Calculated properties

Compound; Symmetry; Case; Functional; Remark; Result
amorphous In-Zn oxide (In:Zn = 1:5); -; "Zn atom (bonded to 4 O; 3.71 Å from the defect) at interstitial H (charge -1; as H on metal; nearest metals Zn at 1.7 Å, Zn at 1.8 Å, Zn at 2.2 Å, Zn at 2.7 Å and Zn at 2.7 Å)"; HSE06 on r2SCAN geometries; "such values missed their lab check; a learned potential made the glass; usually not the lowest form at this charge"; zinc-67 quadrupolar coupling C_Q 17.1 MHz
Si₃W₅; I4/mcm; W₅Si₃ prototype, [100] tensile loading, all other stresses zero; r2SCAN; -; lowest zone-center optical phonon frequency under 15% tensile strain (negative = imaginary) 1.25 THz
charge-compensated La-doped HfO₂, space group Pbcn (No. 60), 6.25% cation-site doping, 1.56% of O sites vacant; -; epitaxially strained to the (111) plane of the polar phase at +1% biaxial strain, in its own lowest-energy orientation, single Hf₃₀La₂O₆₃ SQS; PBEsol; not checked against measurements; "smallest pseudocubic lattice constant 5.031 Å; intermediate-length cell edge in the pseudocubic setting 5.207 Å; longest pseudocubic lattice constant 5.478 Å"
bare In0.5Ga0.5As(110); -; "etch step *AsH2 + *AsH → *As + AsH3(g) (AsH3 forming from AsH2 and a neighbouring AsH; once the site has reacted with 3 HBr), 1.46 nm² cell"; HSE06-D3(BJ)//r2SCAN+rVV10; "its k-points omit Γ, so the gap may be too wide; the alloy is an ordered stand-in"; calculated thin-slab band gap including surface states at the transition state 1.87 eV
a Ge vacancy near the interface of SiO2 on Si0.75Ge0.25(110) strained to Si; -; 6.8 Å into the Si0.75Ge0.25 from interface 1, at a site bonded to 1 Ge + 3 Si; HSE06; "one site in one model; this method missed its lab check"; isotropic Si-29 hyperfine coupling constant of the atom with the largest spin density, charge state +1 -267.6 MHz
zinc blende AlP; F4̄3m; interstitial H, defect charge -1, concentration 1e20 cm⁻³, carrier-phonon scattering not included; PBEsol (partly with r2SCAN force constants) + T-matrix and Boltzmann transport; "the same calculation in r2SCAN missed its lab check on dopants that give free carriers; the defect's scattering is probably a little low; rough, as an atom is too loosely held to be harmonic"; "κL reduction at room temperature 54 %; defect-induced thermal resistivity at room temperature 14 m K/kW"
IrO₂; P4₂/mnm; interstitial Li; PBEsol on r2SCAN geometries; not checked against measurements; dissolution energy of Li, referenced to bulk Li -1.17 eV
H2O adsorbed on Al-terminated D023-ZrAl3(110); -; -; optB88-vdW//rev-vdW-DF2; the same calculation in rev-vdW-DF2 missed its lab check on binding energies; "harmonic free energy of adsorption at 10 Pa and 200 °C 0.50 eV; harmonic free energy of adsorption at 10 Pa and 300 °C 0.71 eV; harmonic free energy of adsorption at 10 Pa and 400 °C 0.92 eV"
the gas-phase protolysis SiI3OCH3 + HI → SiI4 + CH3OH; -; -; ωB97M-V//ωB97X-D3(BJ); this method missed its lab check on activation energies; ΔH‡ (298 K, singlet path, vs. separated reactants) 100.4 kJ/mol
w-AlN; -; Sc on the Al site adjacent to Ti on the Al site, charge-state-specific ground-state geometry; HSE06; not checked against measurements; "change in defect formation energy at -1.5% volumetric strain under hydrostatic deformation, charge state -1, Fermi level at the VBM 266 meV; change in defect formation energy at +1.5% volumetric strain under hydrostatic deformation, charge state -1, Fermi level at the VBM -263 meV; strain-induced shift in formation energy under -2% in-plane biaxial strain on (001), q = -1, EF = E_VBM 970 meV; strain-induced shift in formation energy under +2% in-plane biaxial strain on (001), q = -1, EF = E_VBM -1005 meV; formation energy at -1% strain under [100] uniaxial stress relative to the unstrained crystal, charge state -1, energetically most favourable orientation, Fermi level at the valence band maximum 173 meV; formation energy at +1% strain under [100] uniaxial stress relative to the unstrained crystal, charge state -1, energetically most favourable orientation, Fermi level at the valence band maximum -185 meV"
cleavage of fluorine from surface-bound AlCl₂F, with AlCl₂ and F both staying adsorbed, on NiAl(100) terminated by aluminum; -; -; rev-vdW-DF2; this method missed its lab check; "activation energy from the adsorbed reactant 0.49 eV; transition-state energy referenced to the vapor-phase reactant -2.26 eV"
sphalerite (SZn); -; interstitial Cr, using elemental reference phases for the atomic chemical potentials; rev-vdW-DF2 with HSE06 band edges; "a lower state may be missing; not checked against measurements"; "defect formation enthalpy with the Fermi energy at midgap 2.51 eV; equilibrium charge state for a mid-gap Fermi level 1 e"
HfO₂/SiO₂/(110) Si heterostructure; -; "interstitial H (charge +1; 2.4 Å into the amorphous HfO2 from the SiO2/HfO2 interface nearest the channel's lower face; nearest its centre are H at 0.0 Å, O at 1.0 Å and O at 2.3 Å) in a stack"; PBEsol on HSE06 geometries; "atoms' shifts narrowly missed their lab check; one small model of the interface"; "defect-induced initial-state O 1s core-level shift for one atom 1.0 Å from the defect center 1.48 eV; defect-induced initial-state O 1s core-level shift for one atom 2.3 Å from the defect center 0.22 eV; defect-induced O 1s core-level binding energy shift (initial-state approximation, single atom at 2.4 Å from the defect centre, lower-valued of 2 groups there) 0.08 eV; initial-state ΔBE(O 1s) due to the defect (single atom, higher ΔBE of 2 site types 2.4 Å from defect center) 0.16 eV; defect-induced initial-state O 1s core-level shift for one atom 2.5 Å from the defect center 0.07 eV; defect-induced initial-state Hf 4f core-level shift for one atom 2.6 Å from the defect center 0.31 eV"
otherwise clean Si0.5Ge0.5(001)-2×1, strained to the lattice of Si (−2.0%); -; "reaction GaCH3* → Ga* + CH3* (decomposition of an adsorbed fragment; the group's CH3 moves to a surface Ge atom that is two bonds from its site) bridging the two atoms of one dimer (Si and Si), 2.36 nm² cell"; HSE06-D3(BJ)//r2SCAN+rVV10; "r2SCAN+rVV10 missed its lab check on barriers; one random arrangement of the alloy; the surface rearranged as it relaxed"; "barrier height with respect to the start of the path 1.06 eV; ΔE‡_rev 1.61 eV"
surface obtained from bare rutile GeO₂(110) by removing 5.6 O per nm² and incorporating 2 Br for every O lost; -; reaction O(surface) + 2 HBr(g) → 2 Br(surface) + H2O(g), cell area 1.07 nm²; r2SCAN+rVV10; "not checked against measurements; a rebuilt layer, which a real surface needn't reach; sensitive to the slab's thickness"; "mean differential reaction energy over the range from zero to this coverage -0.79 eV; coverage-averaged reaction energy, 3.7 nm⁻² → this coverage -1.04 eV"
a-GaZnO (Ga:Zn = 1:5); -; "Zn atom (bonded to 3 O; to 4 O without the defect; 2.53 Å from the defect) at an O vacancy (charge +2; the missing O was bonded to 1 Ga and 3 Zn; nearest metals Zn at 2.3 Å, Zn at 2.4 Å, Zn at 2.5 Å, Ga at 3.1 Å and Zn at 3.4 Å)"; r2SCAN; "such values missed their lab check; a learned potential made the glass; includes a lasting rearrangement of the glass"; "zinc-67 quadrupolar coupling C_Q 59.3 MHz; electric field gradient asymmetry parameter 0.28"
gaseous W(CF3)F5; -; name: pentafluoro(trifluoromethyl)tungsten; G0W0@ωB97X-D3(BJ)//ωB97X-D3(BJ); not checked against measurements; "binding energy of occupied level 1, counted from the highest, with levels of like energy grouped 12.4 eV; binding energy of occupied level 2, counted from the highest, with levels of like energy grouped 15.5 eV; binding energy of occupied level 3, counted from the highest, with levels of like energy grouped 15.8 eV; binding energy of occupied level 4, counted from the highest, with levels of like energy grouped 16.2 eV; binding energy of occupied level 5, counted from the highest, with levels of like energy grouped 16.5 eV; binding energy of occupied level 6, counted from the highest, with levels of like energy grouped 17.1 eV"
a-GaZnO (Ga:Zn = 5:1); -; O atom (bonded to 3 Ga at 1.84 to 1.89 Å), undefected host, quenched structure no. 4; r2SCAN; "such values missed their lab check; a learned potential made the glass"; "electric quadrupole coupling constant C_Q of the O-17 nucleus 5.53 MHz; electric field gradient asymmetry parameter 0.20"
α-cristobalite SiO₂(101) with a single-silanol density of 4.9 nm⁻²; -; band of the bend of OH bonded to Si and Zr (one mode per cell) at the reacting site after the step O-SiMe3* + ZrCl4 → O-ZrCl3* + SiMe3Cl (earlier: SiMe3(NMe2) binds at O-H and loses NMe2 as HNMe2), simulation cell of 1.6 nm²; PBEsol; "not checked against measurements; the product may have lower forms"; IR intensity per cell from the dynamic dipole normal to the surface 110 km/mol
a Si dangling bond (backed by two C and one O) near the interface of SiO2 on 3C-SiC(001); -; 0.8 Å into the 3C-SiC from interface 1, total charge 0, reaction: Si• + HF → Si-F + H; r2SCAN+rVV10; "one path at one site in one model; the released atom ends up bonded, not free; not checked against measurements"; Ea (forward) 1.49 eV
clean Rh(111); -; ordered monolayer of the amine C8H19N (R-NH2 → RNH2*, R = octyl); optB88-vdW on rev-vdW-DF2 geometries; this kind of calculation missed its lab check; optimal packing density among 4.02, 4.6 and 5.36 (lowest energy per molecule) 4.02 molecules/nm²
reaction CO* → C* + O* on Ru/Si-terminated CsCl-type RuSi(110) precovered with 14.4 Si per nm²; -; A = 0.97 nm²; r2SCAN+rVV10//rev-vdW-DF2; "not checked against measurements; an adsorbed state may be short-lived; the surface itself rearranges"; energy of reaction with all species adsorbed separately -2.29 eV
a-InGaZnO (In:Ga:Zn = 1:4:1); -; O atom (neighbours Ga at 1.81 Å (which has 4 O), Ga at 1.86 Å (5 O), In at 2.38 Å (6 O)), quenched structure 8, no defects, broadening of 1 eV, energy axis shifted so the ZnO peak matches experiment; LAK with a full core hole on r2SCAN geometries; "not checked against measurements; a learned potential made the glass"; cross-section at the top of the only O K-edge NEXAFS peak 1.26 Mb
the aqueous conversion of [Ta(C6H12NO3)(OH)2] (distorted octahedral, singlet, ligand bound by 3 alcohol O and 1 amine N) to [Ta(C6H13NO3)(OH)3] (pentagonal bipyramidal, singlet, ligand bound by 2 alcohol O, 1 alcohol OH and 1 amine N, protonated at coordinated alcohol O); -; "balanced by liquid water; ligand, in any protonation state: triethanolamine"; PBE0-D3(BJ)/SMD//B3LYP-D4 with no outer waters; not checked against measurements; ΔG°(25 °C) 35.1 kJ/mol
InGaZnO₄ in the amorphous phase; -; "H atom (neighbours Ga at 1.61 Å (which has 3 O), Zn at 2.16 Å (4 O), In at 2.26 Å (5 O); nearest O at 2.42 and 2.67 Å) at an O vacancy holding one H (charge 0; as H on metal; the missing O was bonded to 1 In, 2 Ga and 1 Zn; nearest metals Ga at 1.8 Å, Zn at 2.1 Å, In at 2.3 Å, Ga at 2.4 Å and In at 3.3 Å)"; LAK on r2SCAN geometries; "not checked against measurements; a learned potential made the glass; it may ionize in a larger cell; this form is never the stable one in HSE06"; "isotropic hyperfine coupling a_iso(¹H) 6.2 MHz; smallest-magnitude principal value of the ¹H hyperfine tensor 5.5 MHz; second-strongest principal hyperfine coupling to the hydrogen-1 nucleus 5.9 MHz; ¹H hyperfine coupling tensor principal component (largest in magnitude) 7.3 MHz"
CH₃NH₂(ads) → CH₃(ads) + NH₂(ads) on Ni₂Al₃(101̄1) with Al termination; -; -; rev-vdW-DF2; -; "carbon-nitrogen distance in the activated complex (bond being broken) 2.27 Å; transition-state imaginary-mode wavenumber with immobile slab atoms, sign dropped 551 cm⁻¹; net Bader charge of the adsorbate at the transition state -0.62 e; ΔE_ZPE‡ for the forward reaction -0.21 eV"
a-InGaZnO (In:Ga:Zn = 1:3:2); -; "O atom (neighbours Ga at 1.82 Å (which has 4 O), Zn at 1.90 Å (4 O), In at 2.18 Å (5 O); 3.05 Å from the defect) at an O vacancy (charge 0; the missing O was bonded to 2 Ga and 1 Zn; nearest metals Ga at 1.7 Å, Ga at 1.7 Å, Zn at 2.8 Å, Ga at 3.2 Å and Ga at 3.3 Å)"; LAK ΔSCF on r2SCAN geometries; "not checked against measurements; a learned potential made the glass"; O 1s XPS binding energy shift vs. the mean over O atoms in the defect-free film -0.32 eV
Mo; Im3̄m; substitutional-interstitial Ta-O pair (Ta on the Mo site), 108-site cell, 3.76 Å separation, no common host neighbours, O with 4 Mo neighbours; r2SCAN; -; minimum O-Mo distance 1.94 Å
bare anatase TiO2(101); -; "surface Ti atom (bonded to 5 O, and to C of the adsorbate; 0.7 Å below the adsorbate-free surface's top heavy atom; one of 2 alike) beside intact adsorbed MgCp2, coverage 0.86 per nm²"; r2SCAN ΔSCF on r2SCAN+rVV10 geometries; "its lab check passed, but had no case like this; partly dissociated, with a bond stretched by over 18%; less sure, as electrons probably drifted into a level that the hole pulls down; less sure for a transition metal in a compound"; "Ti 2p3/2 CLS relative to the substrate component -0.47 eV; Ti 2p3/2 XPS shift due to final-state effects, measured from the substrate's own peak -0.28 eV"
alpha-Al₂O₃; R3̄c; Ir on the Al site, charge -1, spin 1/2, about C1 symmetry, nucleus: O with 3 Al at 1.82 to 2.01 Å and 1 Ir at 2.08 Å, 2.08 Å from the atom with the most spin; PBEsol on HSE06 geometries; -; "Fermi contact hyperfine coupling a_iso of ¹⁷O -8.97 MHz; ¹⁷O anisotropic HFCC A_aniso (A∥ = A_iso + 2A_aniso) -2.01 MHz; ¹⁷O quadrupolar coupling constant CQ 2.94 MHz; integrated spin magnetization in the atom's Voronoi volume 0.009 electrons"
wurtzite ZnO; P63mc; Ir on Zn's site, charge +1, spin 1, about Cs symmetry, nucleus: O with 4 Zn at 1.95 to 1.97 Å, 4.97 Å from the atom with the most spin, mean of 2 alike; DD-PBE0 on HSE06 geometries; -; "Fermi contact hyperfine coupling a_iso of ¹⁷O -2.17 MHz; ¹⁷O anisotropic HFCC A_aniso (A∥ = A_iso + 2A_aniso) -0.46 MHz; ¹⁷O quadrupolar coupling constant CQ -0.45 MHz; integrated spin magnetization in the atom's Voronoi volume 0.005 electrons"
product complex of the gas-phase silylation Cu(iPr-amd) + SiHCl3 → Cu(SiCl3) + HiPr-amd; -; "singlet; HiPr-amd: N,N'-diisopropylacetamidine, iPr-amd: N,N'-diisopropylacetamidinate"; ωB97X-D3(BJ); -; "entropy with respect to the infinitely separated reactants (298 K, 1 bar) -166.5 J/(mol K); Hirshfeld partial charge summed over the first reactant's atoms 0.34 e"